First-principles data

Calculations on Cs3MnCl5 (I4/mcm) with r2SCAN yield a volume of 35.3 Å³ per atom.